Computed values

| formula | case | theory | remark | result |
|---|---|---|---|---|
| freestanding (001)-oriented HfO2 thin film 6 cation layers thick, cut from the ferroelectric orthorhombic Pca2_1 phase | polar axis along c, under +1.5% biaxial strain, 1 OH⁻ adsorbed on the positive surface and 1 H⁺ on the negative surface per 27 Å² cell | r2SCAN on r2SCAN+rVV10 geometries | not checked against measurements; sensitive to the arrangement of H | vacuum level step across the film (positive-polarization side minus negative-polarization side) 0.29 eV |
| freestanding (001)-oriented Hf0.5Zr0.5O2 thin film 4 cation layers thick, cut from the ferroelectric orthorhombic Pca2_1 phase | polar c axis, layer-by-layer Hf/Zr ordering, coverage of 2 H2O on each face with 1 H⁺ relocated from the positive to the negative face, both per 26 Å² | HSE06 on r2SCAN+rVV10 geometries | not checked against measurements; sensitive to the arrangement of H | vacuum level step across the film (positive-polarization side minus negative-polarization side) 0.49 eV |
| freestanding (101)-oriented ZrO2 thin film 8 cation layers thick, cut from the ferroelectric orthorhombic Pca2_1 phase | spontaneous polarization along c, positive termination gains 1 Cl⁻ and negative termination gains 1 H⁺, both per 37 Å² | HSE06 on r2SCAN+rVV10 geometries | not checked against measurements; sensitive to the arrangement of H | vacuum level step across the film (positive-polarization side minus negative-polarization side) 1.24 eV; change in ionization potential relative to the bare film (from the bulk VBM, averaged over both surfaces) -0.09 eV |